First-principles data

triclinic CrCaP$_{2}$O$_{7}$ in P$\bar{1}$, #2, at a temperature of 300 K | r²SCAN+U | lattice thermal conductivity κ$_{L}$ in the a direction: 3.4 W m⁻¹ K⁻¹ | phonon thermal conductivity along b: 4.8 W m⁻¹ K⁻¹ | phonon thermal conductivity parallel to c: 2.8 W m⁻¹ K⁻¹
monoclinic Ga$_{2}$Mg$_{2}$SrN$_{4}$ in Cm, #8, at a temperature of 600 K | DFT (r2SCAN) | lattice thermal conductivity κ$_{L}$ in the a direction: 3.4 W m⁻¹ K⁻¹ | phonon thermal conductivity along b: 6.2 W m⁻¹ K⁻¹ | phonon thermal conductivity parallel to c: 3.3 W m⁻¹ K⁻¹
rhombohedral BiYSe$_{3}$ in R3m, #160, at a temperature of 600 K | r²SCAN+rVV10 | lattice thermal conductivity κ$_{L}$ in the a direction: 1.9 W m⁻¹ K⁻¹ | phonon thermal conductivity along b: 1.9 W m⁻¹ K⁻¹ | phonon thermal conductivity parallel to c: 0.64 W m⁻¹ K⁻¹
cubic In$_{4}$GeS$_{4}$ in Pa$\bar{3}$, #205, at a temperature of 600 K | DFT (r2SCAN) | lattice thermal conductivity κ$_{L}$: 2.0 W m⁻¹ K⁻¹ | isotopically pure lattice thermal conductivity: 2.0 W m⁻¹ K⁻¹ | lattice thermal conductivity κ$_{L}$ for 100 nm grains: 1.0 W m⁻¹ K⁻¹ | lattice thermal diffusivity: 1.3 mm²/s | isochoric volumetric heat capacity: 1.57 MJ/(m³ K) | heat-capacity-weighted anharmonic phonon linewidth as a percentage of frequency: 2.5